DFT results

Formula, Symmetry, Case, Functional, Remark, Result
D019 Ir₃W, -, r2SCAN-optimized geometry, r2SCAN with spin–orbit coupling, -, G/A (ballistic) across (0001) 0.657 ×10¹⁵ S/m²; G/A (ballistic) across (10-10) 0.602 ×10¹⁵ S/m²; G/A (ballistic) across (11-20) 0.597 ×10¹⁵ S/m²; G/A (ballistic) across (10-11) 0.699 ×10¹⁵ S/m²
Ni₂YSi₂, I4/mmm, -, r2SCAN, not checked against measurements, "G/A (ballistic) across (001) 0.788 ×10¹⁵ S/m²; G/A (ballistic) across (100) 0.671 ×10¹⁵ S/m²; G/A (ballistic) across (110) 0.641 ×10¹⁵ S/m²; G/A (ballistic) across (101) 0.714 ×10¹⁵ S/m²; G/A (ballistic) across (111) 0.669 ×10¹⁵ S/m²; ballistic conductance per area, mean over all planes 0.725 ×10¹⁵ S/m²"
NiHfGe, Pnma, r2SCAN-optimized geometry with lattice parameters b < a < c, LAK, -, G/A (ballistic) across (111) 0.0667 ×10¹⁵ S/m²
AlSrGe, P-6m2, r2SCAN-optimized geometry, r2SCAN, the lattice has imaginary phonons at 295 K in one or more functionals, G/A (ballistic) across (0001) 0.296 ×10¹⁵ S/m²; G/A (ballistic) across (10-10) 0.414 ×10¹⁵ S/m²; G/A (ballistic) across (11-20) 0.411 ×10¹⁵ S/m²; G/A (ballistic) across (10-11) 0.382 ×10¹⁵ S/m²
GaMgLa, P-62m, r2SCAN-optimized geometry, LAK, -, G/A (ballistic) across (0001) 0.0676 ×10¹⁵ S/m²; G/A (ballistic) across (10-10) 0.0398 ×10¹⁵ S/m²; G/A (ballistic) across (11-20) 0.0399 ×10¹⁵ S/m²; G/A (ballistic) across (10-11) 0.0629 ×10¹⁵ S/m²
SrZn2, Imma, "r2SCAN structure, axes a < c < b", LAK, -, G/A (ballistic) across (111) 0.382 ×10¹⁵ S/m²
Sn₂LaLi, Cmcm, "crystal structure from r2SCAN, cell edges c, a, b in order of increasing length", LAK, -, G/A (ballistic) across (001) 0.271 ×10¹⁵ S/m²; G/A (ballistic) across (100) 0.281 ×10¹⁵ S/m²; G/A (ballistic) across (010) 0.122 ×10¹⁵ S/m²; G/A (ballistic) across (110) 0.276 ×10¹⁵ S/m²; G/A (ballistic) across (101) 0.257 ×10¹⁵ S/m²; G/A (ballistic) across (011) 0.267 ×10¹⁵ S/m²
AuLa₂, Pnma, r2SCAN-optimized geometry with lattice parameters b < a < c, r2SCAN, -, G/A (ballistic) across (001) 0.251 ×10¹⁵ S/m²; G/A (ballistic) across (100) 0.384 ×10¹⁵ S/m²; G/A (ballistic) across (010) 0.406 ×10¹⁵ S/m²; G/A (ballistic) across (110) 0.417 ×10¹⁵ S/m²; G/A (ballistic) across (101) 0.348 ×10¹⁵ S/m²; G/A (ballistic) across (011) 0.387 ×10¹⁵ S/m²
Tl₅La₃, Cmcm, r2SCAN-optimized geometry with lattice parameters b < a < c, r2SCAN with spin–orbit coupling, -, G/A (ballistic) across (001) 0.178 ×10¹⁵ S/m²; G/A (ballistic) across (100) 0.198 ×10¹⁵ S/m²; G/A (ballistic) across (010) 0.183 ×10¹⁵ S/m²; G/A (ballistic) across (110) 0.193 ×10¹⁵ S/m²; G/A (ballistic) across (101) 0.189 ×10¹⁵ S/m²; G/A (ballistic) across (011) 0.196 ×10¹⁵ S/m²
θ-CuGa2, P4/mmm, -, TASK, not checked against measurements, "G/A (ballistic) across (001) 0.576 ×10¹⁵ S/m²; G/A (ballistic) across (100) 0.764 ×10¹⁵ S/m²; G/A (ballistic) across (110) 0.794 ×10¹⁵ S/m²; G/A (ballistic) across (101) 0.732 ×10¹⁵ S/m²; G/A (ballistic) across (111) 0.783 ×10¹⁵ S/m²; ballistic conductance per area, mean over all planes 0.724 ×10¹⁵ S/m²"
AlTiAu₂, Fm-3m, -, PBEsol, not checked against measurements; the lattice has imaginary phonons at 295 K in one or more functionals, "G/A (ballistic) across (001) 0.592 ×10¹⁵ S/m²; G/A (ballistic) across (110) 0.613 ×10¹⁵ S/m²; G/A (ballistic) across (111) 0.646 ×10¹⁵ S/m²; ballistic conductance per area, mean over all planes 0.618 ×10¹⁵ S/m²"
ZrAu3, Pmmn, with the a axis shorter than b, HSE06, not checked against measurements, G/A (ballistic) across (001) 0.386 ×10¹⁵ S/m²; G/A (ballistic) across (100) 0.461 ×10¹⁵ S/m²; G/A (ballistic) across (010) 0.691 ×10¹⁵ S/m²; G/A (ballistic) across (110) 0.534 ×10¹⁵ S/m²; G/A (ballistic) across (101) 0.457 ×10¹⁵ S/m²; G/A (ballistic) across (011) 0.547 ×10¹⁵ S/m²
Ta3Sn, Pm-3n, r2SCAN structure, r2SCAN, -, G/A (ballistic) across (001) 0.655 ×10¹⁵ S/m²; G/A (ballistic) across (110) 0.696 ×10¹⁵ S/m²; G/A (ballistic) across (111) 0.704 ×10¹⁵ S/m²
Ni₇Ca₃B₂, R-3m, r2SCAN-optimized geometry, r2SCAN, -, G/A (ballistic) across (0001) 0.279 ×10¹⁵ S/m²; G/A (ballistic) across (10-10) 0.170 ×10¹⁵ S/m²; G/A (ballistic) across (11-20) 0.169 ×10¹⁵ S/m²; G/A (ballistic) across (10-11) 0.176 ×10¹⁵ S/m²
Au₂YSi₂, I4/mmm, r2SCAN-optimized geometry, r2SCAN with spin–orbit coupling, -, G/A (ballistic) across (001) 0.426 ×10¹⁵ S/m²; G/A (ballistic) across (100) 0.413 ×10¹⁵ S/m²; G/A (ballistic) across (110) 0.404 ×10¹⁵ S/m²; G/A (ballistic) across (101) 0.424 ×10¹⁵ S/m²; G/A (ballistic) across (111) 0.412 ×10¹⁵ S/m²
Ta₂Si, I4/mcm, -, PBEsol, not checked against measurements, "G/A (ballistic) across (001) 0.481 ×10¹⁵ S/m²; G/A (ballistic) across (100) 0.396 ×10¹⁵ S/m²; G/A (ballistic) across (110) 0.396 ×10¹⁵ S/m²; G/A (ballistic) across (101) 0.455 ×10¹⁵ S/m²; G/A (ballistic) across (111) 0.453 ×10¹⁵ S/m²; ballistic conductance per area, mean over all planes 0.437 ×10¹⁵ S/m²"
RbC₈, Fddd, "relaxed using the r2SCAN functional, a the shortest axis and c the longest", LAK, -, G/A (ballistic) across (111) 0.390 ×10¹⁵ S/m²
CuHf₂Si₄, Cmcm, "crystal structure from r2SCAN, cell edges c, a, b in order of increasing length", HSE06, -, G/A (ballistic) across (001) 0.361 ×10¹⁵ S/m²; G/A (ballistic) across (100) 0.418 ×10¹⁵ S/m²; G/A (ballistic) across (010) 0.174 ×10¹⁵ S/m²; G/A (ballistic) across (110) 0.417 ×10¹⁵ S/m²; G/A (ballistic) across (101) 0.349 ×10¹⁵ S/m²; G/A (ballistic) across (011) 0.361 ×10¹⁵ S/m²
B2 TlCa, -, r2SCAN-optimized geometry, r2SCAN with spin–orbit coupling, -, G/A (ballistic) across (001) 0.466 ×10¹⁵ S/m²; G/A (ballistic) across (110) 0.576 ×10¹⁵ S/m²; G/A (ballistic) across (111) 0.638 ×10¹⁵ S/m²
TiSnSb, Fddd, "r2SCAN structure, axes a < b < c", r2SCAN, -, G/A (ballistic) across (111) 0.369 ×10¹⁵ S/m²
In₃S₄, Fd-3m, r2SCAN-optimized geometry, r2SCAN, -, G/A (ballistic) across (001) 0.295 ×10¹⁵ S/m²; G/A (ballistic) across (110) 0.317 ×10¹⁵ S/m²; G/A (ballistic) across (111) 0.326 ×10¹⁵ S/m²
Pt₂B, P6₃/mmc, r2SCAN-optimized geometry, HSE06, the lattice has imaginary phonons at 295 K in one or more functionals, G/A (ballistic) across (0001) 0.730 ×10¹⁵ S/m²; G/A (ballistic) across (10-10) 0.857 ×10¹⁵ S/m²; G/A (ballistic) across (11-20) 0.882 ×10¹⁵ S/m²; G/A (ballistic) across (10-11) 0.860 ×10¹⁵ S/m²
L12 Pt₃Ti, -, r2SCAN-optimized geometry, LAK, -, G/A (ballistic) across (001) 0.188 ×10¹⁵ S/m²; G/A (ballistic) across (110) 0.202 ×10¹⁵ S/m²; G/A (ballistic) across (111) 0.205 ×10¹⁵ S/m²
TlAu₃Rb₂, Pmma, "relaxed using the r2SCAN functional, a the shortest axis and c the longest", r2SCAN with spin–orbit coupling, -, G/A (ballistic) across (111) 0.0652 ×10¹⁵ S/m²
GaAu, Pnma, r2SCAN-optimized geometry with lattice parameters b < a < c, HSE06, -, G/A (ballistic) across (111) 0.568 ×10¹⁵ S/m²
Ti₂C, Fd-3m, r2SCAN-optimized geometry, LAK, -, G/A (ballistic) across (001) 0.280 ×10¹⁵ S/m²; G/A (ballistic) across (110) 0.290 ×10¹⁵ S/m²; G/A (ballistic) across (111) 0.305 ×10¹⁵ S/m²
ZrPdSi, Pnma, "r2SCAN structure, axes b < a < c", HSE06, "its Fermi surface is small, so slight doping could change this greatly", G/A (ballistic) across (111) 0.0503 ×10¹⁵ S/m²
Cu₂BaAs₂, I4/mmm, r2SCAN-optimized geometry, r2SCAN, -, G/A (ballistic) across (001) 0.359 ×10¹⁵ S/m²; G/A (ballistic) across (100) 0.546 ×10¹⁵ S/m²; G/A (ballistic) across (110) 0.533 ×10¹⁵ S/m²; G/A (ballistic) across (101) 0.530 ×10¹⁵ S/m²; G/A (ballistic) across (111) 0.531 ×10¹⁵ S/m²
Al₂BaSi₂, Pnma, r2SCAN-optimized geometry with lattice parameters b < a < c, r2SCAN with spin–orbit coupling, "its Fermi surface is small, so slight doping could change this greatly", G/A (ballistic) across (001) 0.0230 ×10¹⁵ S/m²; G/A (ballistic) across (100) 0.0348 ×10¹⁵ S/m²; G/A (ballistic) across (010) 0.0553 ×10¹⁵ S/m²; G/A (ballistic) across (110) 0.0528 ×10¹⁵ S/m²; G/A (ballistic) across (101) 0.0310 ×10¹⁵ S/m²; G/A (ballistic) across (011) 0.0523 ×10¹⁵ S/m²
delta-Pd2Al3, P-3m1, r2SCAN structure, HSE06, -, G/A (ballistic) across (0001) 0.442 ×10¹⁵ S/m²; G/A (ballistic) across (10-10) 0.559 ×10¹⁵ S/m²; G/A (ballistic) across (11-20) 0.549 ×10¹⁵ S/m²; G/A (ballistic) across (10-11) 0.532 ×10¹⁵ S/m²
IrLaAs, I4₁md, r2SCAN-optimized geometry, r2SCAN with spin–orbit coupling, -, G/A (ballistic) across (001) 0.278 ×10¹⁵ S/m²; G/A (ballistic) across (100) 0.327 ×10¹⁵ S/m²; G/A (ballistic) across (110) 0.361 ×10¹⁵ S/m²; G/A (ballistic) across (101) 0.337 ×10¹⁵ S/m²; G/A (ballistic) across (111) 0.364 ×10¹⁵ S/m²
LaRh3Si2, Imma, "r2SCAN structure, axes c < a < b", HSE06, -, G/A (ballistic) across (111) 0.182 ×10¹⁵ S/m²